Calculated properties

Crystal, Space group, Case, Theory, Remark, Result
hexagonal GdCd₂, "P6/mmm, no. 191", "Lu_Gd, 16.7% Lu-doped", PBEsol, -, electronic DOS in a window of about ±0.4 eV centered on the Fermi energy 1.192 states/eV per atom; spin polarisation in the vicinity of the Fermi level -39.19 %; total magnetic moment per cell 37.06 Bohr magnetons; maximum site-projected spin moment 7.217 Bohr magnetons
SrPtWO6, P312, -, SCAN+rVV10, -, computed smallest direct gap 2.389 eV
tetragonal CoAgAl, "I4mm, no. 107", -, PBEsol, -, electronic DOS in a window of about ±0.2 eV centered on the Fermi energy 0.495 states/eV per atom; average electron speed at the Fermi level 4.219 10⁵ m/s; isotropic shear modulus μ (Hill approximation) 64.39 GPa; VRH-averaged elastic modulus E 168.8 GPa; C11 224.1 GPa; C12 107.5 GPa
monoclinic Ba₃Cu₆Si₂Ge, "C2/m, no. 12", -, MS1, doubtful: it includes the strain energy of another functional's geometry, E_f -0.23 eV per atom
rhombohedral Y₅Hf₃As₈, "R3̄m, no. 166", "Ge_As (next to 3 Hf and 3 Y), 1 out of 16", PBEsol, -, electronic DOS in a window of about ±0.4 eV centered on the Fermi energy 0.286 states/eV per atom
monoclinic Nb₃WMo₆, "P2₁/m, no. 11", -, r2SCAN, -, E_f -0.10 eV per atom
hexagonal Hf₃Zr₃CoSb₂, "P6̄2m, no. 189", "Sc_Hf, 16.7% Sc-doped", WC, -, electronic DOS in a window of about ±0.4 eV centered on the Fermi energy 0.900 states/eV per atom
orthorhombic CdSnPSb, "I2₁2₁2₁, no. 24", "Fe_Sn, 1 out of 8", PET-OMat-S (machine-learned potential), -, substitution energy 1.08 eV